DFT results

crystal & symmetry & case & theory & remark & binding energy (positive for attraction) [eV] \\
\hline
molybdenum (Mo) & #229 & substitutional Si-Cl pair (both on Mo sites), 108-site cell, d_pair = 3.01 Å, site-to-site distance 3.15 Å, 4 host neighbors in common & RPBE on rescaled r2SCAN geometries & the same calculation in r2SCAN missed its lab check on indium's pairs in Cu and Ag; may not be converged with the k-mesh & -0.031 \\